First-principles data

At the non-spin-polarized r2SCAN+rVV10//rev-vdW-DF2 in VASP level, the reaction Ni(tmeda)* → Ni(CH3N(CH2)CH2CH2N(CH3)CH3)* + H* on NiAl(110) (tmeda: tetramethylethylenediamine) (remark: the same calculation in rev-vdW-DF2 missed its lab check; these minima needn't be the lowest) shows a forward barrier from the local minimum just before the transition state of 0.896 eV and a reverse barrier from the local minimum just after the transition state of 0.178 eV. At the DFT-r2SCAN level, As-substituted Si$_{3}$Ge (P-4m2, 12.5% of the Ge sublattice, dopant concentration 1.5×10²¹ cm⁻³) (ordered alloy, neutral dopants in a periodic supercell, undoped r2SCAN lattice parameters, without SOC) (remark: not checked against measurements) shows an energy of the conduction valley at 0.33 of the way from Γ to Z relative to the band edge (undoped host) of 0.189 eV and a change on doping in the energy of the conduction valley at 0.33 of the way from Γ to Z relative to the band edge of 0.094 eV. According to ωB97M-V//ωB97X-D3(BJ), the gas-phase dissociation IrCp(CO)(NH3) → IrCp(NH3) + CO (remark: not checked against measurements; far from the other functionals) has a bond dissociation energy at 0 K of 2.69 eV. According to DFT-HSE06, Va$_\text{O}$-P$_\text{Si}$ in quartz (SiO$_{2}$) (P3$_{2}$21) (net magnetization 1 μB (q = 0), 0 μB (q = -1), metastable geometry for q = -1) (remark: such energies were too low in their lab check) has a vertical emission energy if radiative (electron capture at charge 0) of 0.18 eV, a vertical photoionization energy (electron release from charge -1) of 3.08 eV, a vertical emission energy if radiative (hole capture at charge -1) of 4.74 eV and a vertical photoionization energy (hole release from charge 0) of 7.64 eV.